Simulation summary

4H-zinc(II) sulfide / PBEsol+D3(BJ) (remark: doubtful: it includes the strain energy of another functional's geometry) / ΔH$_f$ -0.85 eV atom⁻¹ [measured: ZnS (phase not stated): formation enthalpy -206 kJ/mol (298 K)]
hexagonal Laves phase Be$_2$Fe / PW91 (remark: doubtful: it includes the strain energy of another functional's geometry) / ΔH$_f$ -0.27 eV atom⁻¹
CsPbIClBr (Pmmm) / MACE-MPA-0 (machine-learned potential) / ΔH$_f$ -1.42 eV atom⁻¹
TaMo$_3$N$_4$ (R$\bar{3}$m) / PET-OMat-S (machine-learned potential) / ΔH$_f$ -0.32 eV atom⁻¹
Nb$_2$Se$_5$ (Pmmn) / DFT (LDA) (remark: doubtful: it includes the strain energy of another functional's geometry) / ΔH$_f$ -0.39 eV atom⁻¹
TiReS$_3$Se (P3m1) / PBE+D3(BJ) / ΔH$_f$ -0.79 eV atom⁻¹
BaV$_4$Ag$_3$O$_{12}$ (Im$\bar{3}$) / PBE+U / ΔH$_f$ -1.90 eV atom⁻¹
PdPtGe$_2$ (P4mm), initial symmetry Pmm2 / DFT-PBE / ΔH$_f$ -0.37 eV atom⁻¹
Fe$_9$Ga$_2$Ge (I4/mmm) / PET-OMat-S (machine-learned potential) / ΔH$_f$ -0.09 eV atom⁻¹
Hf2TaC3 (C2/m), C2/m order with 44% unlike pairs / MACE-MPA-0 (machine-learned potential) / ΔH$_f$ -0.95 eV atom⁻¹
Cr2AsBr2I (Pmm2) / rev-vdW-DF2 / ΔH$_f$ -0.42 eV atom⁻¹
Ni$_3$Cu$_3$Sn$_2$ (Pm) / DFT-PBEsol (remark: doubtful: it includes the strain energy of another functional's geometry) / ΔH$_f$ -0.12 eV atom⁻¹
Ge3N4 (I-43d) / DFT (LDA) (remark: doubtful) / ΔH$_f$ -0.29 eV atom⁻¹ [measured: Ge3N4 (phase not stated): formation enthalpy -15.7 kcal/mol (298 K)]
TiW$_2$Al (Fm$\bar{3}$m) / MACE-MPA-0 (machine-learned potential) / ΔH$_f$ 0.16 eV atom⁻¹
Sr$_2$HfZrO$_6$ (Pmna) / DFT-PBEsol (remark: doubtful: it includes the strain energy of another functional's geometry) / ΔH$_f$ -3.39 eV atom⁻¹
TaAs$_2$ (tantalum diarsenide) (I4/mmm) / DFT (r2SCAN) (remark: doubtful: it includes the strain energy of another functional's geometry) / ΔH$_f$ -0.23 eV atom⁻¹
SnO (Cmce) / SevenNet-0 (machine-learned potential) (remark: doubtful: it includes the strain energy of another functional's geometry) / ΔH$_f$ -1.21 eV atom⁻¹ [measured: SnO (P4/nmm): formation enthalpy -285.8 kJ/mol (298 K)]
HfMo$_2$N$_3$ (P$\bar{3}$m1) / PET-OMAD-S (machine-learned potential) / ΔH$_f$ -0.80 eV atom⁻¹
Cu3CoN (R3m) / DFT-PBEsol (remark: doubtful: it includes the strain energy of another functional's geometry) / ΔH$_f$ 0.44 eV atom⁻¹
ZrSiN$_2$O (P2$_1$) / DFT-PBE / ΔH$_f$ -1.77 eV atom⁻¹
ScNbO$_4$ (scandium niobate) (Cmmm) / DFT-PBEsol / ΔH$_f$ -3.14 eV atom⁻¹
Pb2TiSnO6 (P4/mmm) / DFT-PBE (remark: doubtful: it includes the strain energy of another functional's geometry) / ΔH$_f$ -1.74 eV atom⁻¹
SnSi3O8 (Immm) / DFT (LDA) (remark: doubtful: it includes the strain energy of another functional's geometry) / ΔH$_f$ -2.69 eV atom⁻¹
FeMnF4 (Cmmm) / DFT-PBE / ΔH$_f$ -2.15 eV atom⁻¹
TiSi$_2$C$_3$ (P3m1) / PET-OMAD-S (machine-learned potential) (remark: doubtful: it includes the strain energy of another functional's geometry) / ΔH$_f$ 0.37 eV atom⁻¹
La$_2$Pd$_2$Cd (P4/mbm) / PET-MAD-S 1.6 (machine-learned potential) / ΔH$_f$ -0.80 eV atom⁻¹
ordered Si$_{0.5}$Ge$_{0.5}$ (Pmma) / rSCAN (remark: doubtful: it includes the strain energy of another functional's geometry) / ΔH$_f$ 0.02 eV atom⁻¹
PbZnSeTe (R3m) / DFT-PBE (remark: doubtful: it includes the strain energy of another functional's geometry) / ΔH$_f$ -0.32 eV atom⁻¹
TiB (titanium monoboride) (Pnma) / DFT-PBEsol / ΔH$_f$ -0.88 eV atom⁻¹ [measured: formation enthalpy -160.2 kJ/mol (orthorhombic, 298 K)]
RuAsSb (Pmn2$_1$) / PET-OMat-S (machine-learned potential) / ΔH$_f$ -0.27 eV atom⁻¹
Zn$_2$SnS$_2$Se (Imm2) / DFT-PBEsol / ΔH$_f$ -0.43 eV atom⁻¹
HfAg$_3$ (P6$_3$/mmc) / DFT (r2SCAN) / ΔH$_f$ 0.19 eV atom⁻¹